Simulation summary

CsCdBi intermetallic (#129) | PET-MAD-S 1.6 (machine-learned potential) | GH: 9.27 GPa | aggregate Young's modulus Y (VRH): 23.26 GPa | elastic stiffness coefficient c11: 34.27 GPa | elastic stiffness coefficient c12: 4.74 GPa | elastic stiffness coefficient c13: 10.26 GPa | elastic stiffness coefficient c33: 23.41 GPa
ordered Sr3Sn0.5Ge0.5O (#225) | MACE-MPA-0+D3(BJ) (machine-learned potential) | GH: 40.67 GPa | aggregate Young's modulus Y (VRH): 96.17 GPa | ω_max(Γ) of the simulation cell: 323.1 cm⁻¹ | VRH Poisson's ratio: 0.182 | longitudinal acoustic velocity (polycrystalline average): 4.651 km s⁻¹ | vt (polycrystal): 2.900 km s⁻¹
Mg2Sc2Pt3 (R-3m) | PET-MAD-S 1.6 (machine-learned potential) | GH: 41.39 GPa | aggregate Young's modulus Y (VRH): 108.8 GPa | elastic stiffness coefficient c11: 163.6 GPa | elastic stiffness coefficient c12: 75.05 GPa | elastic stiffness coefficient c13: 63.35 GPa | elastic stiffness coefficient c33: 149.8 GPa
strontium zirconium lead oxide Sr2ZrPbO6 (#146) | PBEsol | GH: 58.46 GPa | aggregate Young's modulus Y (VRH): 152.8 GPa | elastic stiffness coefficient c11: 249.1 GPa | elastic stiffness coefficient c12: 116.8 GPa | elastic stiffness coefficient c13: 86.13 GPa | elastic stiffness coefficient c33: 155.5 GPa
wurtzite SeZn (#186), external pressure of 2 GPa | PBEsol | GH: 27.64 GPa | aggregate Young's modulus Y (VRH): 73.71 GPa | elastic stiffness coefficient c11: 112.7 GPa | elastic stiffness coefficient c12: 59.51 GPa | elastic stiffness coefficient c13: 46.19 GPa; vs measured: SeZn (F-43m) at ambient pressure: shear modulus = 29.1 GPa, Young's modulus = 70.3 GPa (polycrystal, CVD)
SmIr2Sn2 (I4/mmm) | MACE-MPA-0 (machine-learned potential) | GH: 34.36 GPa | aggregate Young's modulus Y (VRH): 94.17 GPa | elastic stiffness coefficient c11: 140.2 GPa | elastic stiffness coefficient c12: 96.54 GPa | elastic stiffness coefficient c13: 111.3 GPa | elastic stiffness coefficient c33: 197.7 GPa
LiCa3Ru2Ga6 intermetallic (#160) | PET-OMat-S (machine-learned potential) | GH: 36.72 GPa | aggregate Young's modulus Y (VRH): 94.06 GPa | ω_max(Γ) of the simulation cell: 312.7 cm⁻¹ | enthalpy of mixing ΔH_mix from the R-3m end members Ca2RuGa3 and Li2RuGa3: 2.830 meV atom⁻¹ | VRH Poisson's ratio: 0.281 | longitudinal acoustic velocity (polycrystalline average): 4.674 km s⁻¹
YLa (P-6m2) | PET-OMat-S (machine-learned potential) | GH: 13.89 GPa | aggregate Young's modulus Y (VRH): 36.04 GPa | elastic stiffness coefficient c11: 45.97 GPa | elastic stiffness coefficient c12: 18.56 GPa | elastic stiffness coefficient c13: 21.54 GPa | elastic stiffness coefficient c33: 53.33 GPa
zirconium lead telluride ZrPbTe (#129) | PET-OMAD-S (machine-learned potential) | GH: 42.66 GPa | aggregate Young's modulus Y (VRH): 109.5 GPa | elastic stiffness coefficient c11: 126.4 GPa | elastic stiffness coefficient c12: 84.76 GPa | elastic stiffness coefficient c13: 43.40 GPa | elastic stiffness coefficient c33: 160.3 GPa
BaSrICl3 (R3m) | PBEsol | GH: 10.10 GPa | aggregate Young's modulus Y (VRH): 26.55 GPa | ω_max(Γ) of the simulation cell: 189.7 cm⁻¹ | VRH Poisson's ratio: 0.315 | longitudinal acoustic velocity (polycrystalline average): 3.158 km s⁻¹ | vt (polycrystal): 1.641 km s⁻¹
IrZn6 (Fm-3m) | PET-MAD-S 1.6 (machine-learned potential) | GH: 56.06 GPa | aggregate Young's modulus Y (VRH): 145.3 GPa | elastic stiffness coefficient c11: 164.7 GPa | elastic stiffness coefficient c12: 95.65 GPa | elastic stiffness coefficient c44: 77.61 GPa | VRH Poisson's ratio: 0.296
cadmium gallium tin arsenide CdGa2SnAs4 (#121) | rev-vdW-DF2 | GH: 27.64 GPa | aggregate Young's modulus Y (VRH): 70.65 GPa | elastic stiffness coefficient c11: 77.24 GPa | elastic stiffness coefficient c12: 40.66 GPa | elastic stiffness coefficient c13: 40.44 GPa | elastic stiffness coefficient c33: 80.33 GPa
SrScSb (I4/mmm) | MACE-MPA-0 (machine-learned potential) | GH: 24.54 GPa | aggregate Young's modulus Y (VRH): 61.75 GPa | elastic stiffness coefficient c11: 63.45 GPa | elastic stiffness coefficient c12: 29.30 GPa | elastic stiffness coefficient c13: 28.92 GPa | elastic stiffness coefficient c33: 84.40 GPa
GeInLaSi (#156) | MACE-MPA-0 (machine-learned potential) | GH: 21.61 GPa | aggregate Young's modulus Y (VRH): 58.10 GPa | ω_max(Γ) of the simulation cell: 278.7 cm⁻¹ | enthalpy of mixing ΔH_mix from the P-3m1 end members LaInSi2 and LaInGe2: 10.01 meV atom⁻¹ | VRH Poisson's ratio: 0.344 | longitudinal acoustic velocity (polycrystalline average): 3.891 km s⁻¹
S2Sc2Se2Sn (#8) | PBEsol | GH: 25.92 GPa | aggregate Young's modulus Y (VRH): 66.48 GPa | ω_max(Γ) of the simulation cell: 313.8 cm⁻¹ | enthalpy of mixing ΔH_mix from the C2/m end members Sc2SnSe4 and Sc2SnS4: 0.295 meV atom⁻¹ | VRH Poisson's ratio: 0.282 | longitudinal acoustic velocity (polycrystalline average): 4.487 km s⁻¹
Sc2AgGa3 (P3m1) | MACE-MPA-0 (machine-learned potential) | GH: 44.70 GPa | aggregate Young's modulus Y (VRH): 111.4 GPa | elastic stiffness coefficient c11: 146.2 GPa | elastic stiffness coefficient c12: 55.27 GPa | elastic stiffness coefficient c13: 45.61 GPa | elastic stiffness coefficient c33: 92.85 GPa
Ga5InP3Sb3 (#156) | PET-OMat-S (machine-learned potential) | GH: 24.92 GPa | aggregate Young's modulus Y (VRH): 64.26 GPa | elastic stiffness coefficient c11: 82.97 GPa | elastic stiffness coefficient c12: 33.85 GPa | elastic stiffness coefficient c13: 29.07 GPa | elastic stiffness coefficient c33: 110.2 GPa
YAu4Sn (P6/mmm) | PET-OMat-S (machine-learned potential) | GH: 13.63 GPa | aggregate Young's modulus Y (VRH): 38.85 GPa | elastic stiffness coefficient c11: 134.1 GPa | elastic stiffness coefficient c12: 115.2 GPa | elastic stiffness coefficient c13: 54.92 GPa | elastic stiffness coefficient c33: 102.4 GPa
CdCu2GeS2Se2 (#42) | SevenNet-l3i5 (machine-learned potential) | GH: 19.19 GPa | aggregate Young's modulus Y (VRH): 52.06 GPa | VRH Poisson's ratio: 0.356 | longitudinal acoustic velocity (polycrystalline average): 4.134 km s⁻¹ | vt (polycrystal): 1.954 km s⁻¹ | elastic Debye temperature θD: 233.4 K
Cd2La3In (P4/mmm) | SevenNet-0 (machine-learned potential) | GH: 6.92 GPa | aggregate Young's modulus Y (VRH): 19.72 GPa | elastic stiffness coefficient c11: 47.78 GPa | elastic stiffness coefficient c12: 42.51 GPa | elastic stiffness coefficient c13: 43.07 GPa | elastic stiffness coefficient c33: 47.70 GPa
Y2CuSn intermetallic (#123) | PET-OMAD-S (machine-learned potential) | GH: 29.60 GPa | aggregate Young's modulus Y (VRH): 77.37 GPa | elastic stiffness coefficient c11: 100.5 GPa | elastic stiffness coefficient c12: 32.05 GPa | elastic stiffness coefficient c13: 61.63 GPa | elastic stiffness coefficient c33: 97.87 GPa
strontium zinc oxide Sr2ZnO3 (#62) | rigid-ion Morse (force field) | GH: 41.69 GPa | aggregate Young's modulus Y (VRH): 107.5 GPa | VRH Poisson's ratio: 0.289 | longitudinal acoustic velocity (polycrystalline average): 5.090 km s⁻¹ | vt (polycrystal): 2.774 km s⁻¹ | elastic Debye temperature θD: 375.7 K
scandium aluminum nitride Sc5AlN6 (#164) | r2SCAN | GH: 159.8 GPa | aggregate Young's modulus Y (VRH): 385.7 GPa | elastic stiffness coefficient c11: 441.0 GPa | elastic stiffness coefficient c12: 120.8 GPa | elastic stiffness coefficient c13: 94.11 GPa
AlAs5BGa3 (#44) | PET-MAD-S 1.6 (machine-learned potential) | GH: 50.44 GPa | aggregate Young's modulus Y (VRH): 123.3 GPa | VRH Poisson's ratio: 0.223 | empirical Vickers hardness estimate: 7.617 GPa | longitudinal acoustic velocity (polycrystalline average): 5.342 km s⁻¹ | vt (polycrystal): 3.192 km s⁻¹
LaRh3Al2 intermetallic (#191) | PET-OMat-S (machine-learned potential) | GH: 67.63 GPa | aggregate Young's modulus Y (VRH): 173.2 GPa | elastic stiffness coefficient c11: 219.8 GPa | elastic stiffness coefficient c12: 64.08 GPa | elastic stiffness coefficient c13: 97.60 GPa | elastic stiffness coefficient c33: 229.8 GPa
LaIr3Pt2 intermetallic (#191) | MACE-MPA-0 (machine-learned potential) | GH: 88.17 GPa | aggregate Young's modulus Y (VRH): 231.8 GPa | elastic stiffness coefficient c11: 303.4 GPa | elastic stiffness coefficient c12: 155.7 GPa | elastic stiffness coefficient c13: 141.5 GPa | elastic stiffness coefficient c33: 402.6 GPa
K2MgGeS4 (I-42m) | PBEsol | GH: 15.63 GPa | aggregate Young's modulus Y (VRH): 39.49 GPa | elastic stiffness coefficient c11: 51.00 GPa | elastic stiffness coefficient c12: 11.71 GPa | elastic stiffness coefficient c13: 9.98 GPa
titanium chromium carbide TiCrC2 (#160) | SevenNet-0 (machine-learned potential) | GH: 68.14 GPa | aggregate Young's modulus Y (VRH): 187.9 GPa | elastic stiffness coefficient c11: 357.8 GPa | elastic stiffness coefficient c12: 181.9 GPa | elastic stiffness coefficient c13: 184.8 GPa | elastic stiffness coefficient c33: 551.2 GPa
ruthenium titanium molybdenum silicide Ru2TiMoSi4 (#6) | MACE-MPA-0 (machine-learned potential) | GH: 69.99 GPa | aggregate Young's modulus Y (VRH): 185.8 GPa | VRH Poisson's ratio: 0.327 | longitudinal acoustic velocity (polycrystalline average): 6.231 km s⁻¹ | vt (polycrystal): 3.159 km s⁻¹ | elastic Debye temperature θD: 442.0 K
Y6Pt3Al2Ga intermetallic (#5) | PET-OMat-S (machine-learned potential) | GH: 21.21 GPa | aggregate Young's modulus Y (VRH): 58.23 GPa | ω_max(Γ) of the simulation cell: 283.2 cm⁻¹ | VRH Poisson's ratio: 0.372 | longitudinal acoustic velocity (polycrystalline average): 3.765 km s⁻¹ | vt (polycrystal): 1.698 km s⁻¹
ordered Ba0.25Ca0.75Si2 (#155) | HISS | GH: 31.99 GPa | aggregate Young's modulus Y (VRH): 82.92 GPa | ω_max(Γ) of the simulation cell: 457.4 cm⁻¹ | enthalpy of mixing ΔH_mix from the P4332 end members BaSi2 and CaSi2: 7.337 meV atom⁻¹ | VRH Poisson's ratio: 0.296 | longitudinal acoustic velocity (polycrystalline average): 6.076 km s⁻¹
strontium manganese fluoride SrMn2F6 (#162) | HSE06 | GH: 24.36 GPa | aggregate Young's modulus Y (VRH): 64.90 GPa | elastic stiffness coefficient c11: 103.3 GPa | elastic stiffness coefficient c12: 56.51 GPa | elastic stiffness coefficient c13: 51.69 GPa | elastic stiffness coefficient c33: 69.39 GPa